At the r2SCAN+rVV10 with HSE06 band edges level, Na2S(110) on a KCl(100) substrate, fit 2 shows an Ev(film) - Ev(substrate) of 1.89 eV and an Ec(film) - Ec(substrate) of -1.12 eV.

According to r2SCAN+rVV10, WC(10-10) deposited on δ-NbN(100) has a separation work of 3.74 J/m^2, a shortest interatomic distance across the interface of 2.01 Å and a contact potential difference V_CPD of 2.47 eV.

At the r2SCAN+rVV10 with HSE06 band edges level, TiSi2(010) [Cmcm]/SiO2(110) [I-42d] (remark: this method failed a lab check: a barrier's change between two metals on one substrate) shows a Schottky barrier to the conduction band of 2.53 eV and a Schottky barrier to the valence band of 5.30 eV.

At the r2SCAN+rVV10 level, InAs(110) deposited on RuSb2(010) shows a separation work of 1.22 J/m^2, a shortest interatomic distance across the interface of 2.60 Å and an interface dipole Δ of -0.0925 eV.

At the r²SCAN level, the (331) surface of Ga8As7N (F-43m) shows a surface formation energy of 0.78 J/m^2.

At the r²SCAN level, Y2(O2)3 (R-3c, #167) shows a mean atomic volume of 11.5 Å3/atom.

At the r2SCAN+rVV10 level, P42/mnm IrO2(100) on P-3m1 CaI2(0001) (remark: this method failed a lab check: work of separation) shows a separation work of 0.217 J/m^2.

According to r2SCAN+rVV10, TiB2(10-11) deposited on Cu(110) has a separation work of 3.12 J/m^2, a shortest interatomic distance across the interface of 2.07 Å and a contact potential difference V_CPD of 0.126 eV.